DFT results

r2SCAN meta-GGA run on Nb3SnO6 (#193), ISPIN = 1 finished: cell volume per atom = 14.0 Å^3/atom
r2SCAN meta-GGA run on CsSrMnCrN4 (P21/m) finished: cell volume per atom = 16.8 Å^3/atom
r2SCAN meta-GGA run on Rh4Mg4ScLu (#65) finished: formation energy from the elements = -0.67 eV/atom
r2SCAN+U run on V2IrGaO8 (#12), (112) slab, on: cation finished: energy of adsorption of H2O at a metal or metalloid ion site = -1.45 eV, energy of adsorption of NH3 at a metal or metalloid ion site = -2.39 eV, H2O adsorption energy minus NH3 adsorption energy on a metal/metalloid cation = 0.94 eV